DFT results

Calculations on ZrSiC₂ in Cm with HSE06 yield a calculated energy band gap of 0.92 eV.
With PBEsol, we obtain for Ca₂Mg₄Pd₃Pt in Amm2 an aggregate compressional wave velocity VP of 4.231 km/s, a polycrystalline transverse sound velocity of 2.060 km/s and a ΘD (elastic) of 252.1 K.